Q: What does derived from HSE06, and from a hydrogen-like model (on r2SCAN+rVV10's band mass), and from the study of a defect (r2SCAN+rVV10, against HSE06's band edges) give for the Cl(Se) defect in Y4As2Se3 in P-3m1?
A: The formation energy of ionized Cl with the Fermi level at the conduction band minimum is -0.24 eV.